DFT results

omega-phase Ti, substitutional Zn (Zn_Ti) (11-fold site), on 1 of 36 sublattice sites; hybrid DFT (HSE06); density of states within about 0.4 eV of the Fermi level 0.619 states/eV per atom
intermetallic WIr₂Rh (Amm2), Au at the Ir position (Au_Ir) (site 2 of 3), on 1 of 16 sublattice sites; SG4; density of states within about 0.4 eV of the Fermi level 0.634 states/eV per atom
Hf₂Si (hafnium silicide) (I4/mcm), Co at the Hf position (Co_Hf), on 1 of 16 sublattice sites; r2SCAN+rVV10; density of states within about 0.4 eV of the Fermi level 0.504 states/eV per atom; spin polarisation near the Fermi level 3.94 %; net spin moment of the cell 2.491 μB; largest spin moment on one atom 1.824 μB
La₃Ti₄O₁₂ (lanthanum titanium oxide) (Amm2), neutral missing O atom (V_O) (site 4 of 5), 38-atom supercell; SOGGA; density of states within about 0.4 eV of the Fermi level 0.331 states/eV per atom
intermetallic Pt₂CuAl (P4/mmm), Li at the Pt position (Li_Pt), on 1 of 16 sublattice sites; BEEF-vdW; density of states within about 0.4 eV of the Fermi level 0.218 states/eV per atom
intermetallic Au₂Sn₃ (P6₃/mmc); WC (remark: doubtful); density of states within about 0.4 eV of the Fermi level 0.395 states/eV per atom
intermetallic WNiAl₂ (Fm3̄m); DFT (r2SCAN); density of states within about 0.4 eV of the Fermi level 0.772 states/eV per atom
ScGeO (P4/nmm), Cl at the O position (Cl_O), on 1 of 8 sublattice sites; DFT (PBEsol); density of states within about 0.4 eV of the Fermi level 0.211 states/eV per atom